Task: estimate the r2SCAN meta-GGA result for the (11-20) facet of ordered Hf<sub>0.5</sub>Zr<sub>0.5</sub>C in P-6m2 (5.0 Å film).
Answer: surface energy 3.50 J/m2

Q: What does DFT (PBEsol) give for the (100) facet of ordered Si<sub>1.5</sub>Ge<sub>0.5</sub>C in I-4m2 (9.7 Å film)?
A: The surface energy is 1.18 J/m2.

Q: What does PET-OMat-S (machine-learned potential) give for the (11-20) facet of ordered Mg<sub>0.75</sub>Zn<sub>0.25</sub>O in R-3m (4.5 Å film)?
A: The surface energy is 2.03 J/m2.

Task: estimate the DFT (PBEsol) result for the (0001) facet of 4H-elemental silver (7.2 Å film) (remark: doubtful: it includes the strain energy of another functional's geometry).
Answer: surface energy 0.97 J/m2
As measured, Ag (Fm-3m) has a mean surface energy of 1.12 J/m² (at the melting point).

Task: estimate the DFT (PBEsol) result for the (110) facet of IrCoAl<sub>2</sub> in Fm-3m (8.3 Å film).
Answer: surface energy 2.25 J/m2

Q: What does PET-OMat-S (machine-learned potential) give for the (110) facet of Li<sub>2</sub>AgAl in F-43m (4.4 Å film)?
A: The surface energy is 0.77 J/m2.

Q: What does PBE+D3(BJ)+U give for the (111) facet of cuprite (copper(I) oxide) (9.7 Å film) (remark: doubtful: it includes the strain energy of another functional's geometry)?
A: The surface energy is 1.12 J/m2.

Q: What does r2SCAN meta-GGA give for the (11-20) facet of PdNiSi<sub>4</sub> in R-3m (7.9 Å film) (remark: doubtful: it includes the strain energy of another functional's geometry)?
A: The surface energy is 0.94 J/m2.

Task: estimate the SevenNet-0 (machine-learned potential) result for the (001) facet of PdAu<sub>2</sub> in I4/mmm (18.1 Å film).
Answer: surface energy 0.91 J/m2

Q: What does PBE+D3(BJ) give for the (11-20) facet of BaPbH<sub>6</sub> in R-3m (10.9 Å film) (remark: doubtful: it includes the strain energy of another functional's geometry)?
A: The surface energy is 0.35 J/m2.

Q: What does DFT (PBEsol) give for the (001) facet of rutile iridium dioxide (6.3 Å film)?
A: The surface energy is 2.60 J/m2.

Q: What does PET-MAD-S 1.6 (machine-learned potential) give for the (111) facet of NaTl-type LiCd in Fd-3m (3.9 Å film)?
A: The surface energy is 0.56 J/m2.

Task: estimate the DFT (PBE) result for the (11-20) facet of SnPbSTe in R3m (4.4 Å film).
Answer: surface energy 0.13 J/m2

Q: What does MS2 give for the (11-20) facet of Cu<sub>2</sub>SnBi in P-6m2 (6.4 Å film) (remark: doubtful: it includes the strain energy of another functional's geometry)?
A: The surface energy is 0.88 J/m2.

Q: What does r2SCAN meta-GGA give for the (100) surface of Sr2Pt2Cd in Immm (4.5 Å film) (remark: doubtful: it includes the strain energy of another functional's geometry)?
A: The surface energy is 0.70 J/m2.

Task: estimate the DFT (PBE) result for the (10-11) surface of Al2S3 in R-3c (7.5 Å film).
Answer: surface energy 0.12 J/m2